Calculated properties

- monoclinic HfO2 in P2_1/c, nearest-neighbor W_{Hf}–C_{O} pair: hybrid DFT (HSE06) (remark: C_O–W_Hf can rearrange into a lower defect) E(+2/0) - E_VBM 2.24 eV, E_CBM - E(+2/0) 3.45 eV, E(0/-1) - E_VBM 4.20 eV, E_CBM - E(0/-1) 1.49 eV, E(-1/-2) - E_VBM 4.99 eV, E_CBM - E(-1/-2) 0.70 eV
- cubic Ti3ZnC (titanium zinc carbide) in Pm-3m, (110) face, terminated by half a layer of Ti, with TiZnC beneath: DFT (r2SCAN) surface relaxation Δz of the outer Ti atoms (relative to the slab center, outward positive) -0.42 Å